{"compound": "orthorhombic Al2YLaO6", "space_group": "Pbcm, no. 57", "method": "r²SCAN", "atomic volume [Å³/atom]": 10.6}